Simulation summary

Within N12, V4Cu3Ni (space group Fmm2) is found to have a DOS within ~0.4 eV of E<sub>F</sub> of 1.021 states/eV per atom. Within OFR2, cubic V2MoCr (space group Fm-3m, #225) is found to have a DOS within ~0.4 eV of E<sub>F</sub> of 1.033 states/eV per atom. Within r2SCAN+rVV10+SOC, Ga<sub>Si</sub> in CuYSi (space group P4/nmm) (1 in every 8 substituted) is found to have a DOS within ~0.4 eV of E<sub>F</sub> of 0.381 states/eV per atom. Within optB86b-vdW, Li<sub>4</sub>Au (space group I4/m) is found to have a DOS within ~0.4 eV of E<sub>F</sub> of 0.350 states/eV per atom. Within rMS-RPBEl, Ir<sub>4</sub>ScSr<sub>2</sub>Ge<sub>3</sub> (space group P-4m2) is found to have a DOS within ~0.4 eV of E<sub>F</sub> of 0.443 states/eV per atom. Within HISS, Mn<sub>Sb</sub> in Sc<sub>4</sub>SbS<sub>3</sub> (space group P6<sub>3</sub>/mmc) (1 in every 6 substituted) is found to have a DOS within ~0.4 eV of E<sub>F</sub> of 0.363 states/eV per atom, a degree of spin polarisation around E<sub>F</sub> of 0.29 %, a net spin magnetic moment per cell of 4.59 Bohr magnetons and a largest local magnetic moment (spin contribution) of 4.804 Bohr magnetons. Within LDA, neutral P<sub>S</sub> (site 2 of 3) in a sheet of AgP<sub>2</sub>VS<sub>6</sub> (simulation box of 20 atoms) (remark: not the ground state; doubtful) is found to have a DOS within ~0.4 eV of E<sub>F</sub> of 0.399 states/eV per atom, a degree of spin polarisation around E<sub>F</sub> of 8.45 %, a net spin magnetic moment per cell of 0.649 Bohr magnetons and a largest local magnetic moment (spin contribution) of 1.118 Bohr magnetons. AlIr<sub>3</sub>V<sub>2</sub> (space group P4/mmm) was studied in MS-PBEl, where its DOS within ~0.4 eV of E<sub>F</sub> equals 0.736 states/eV per atom.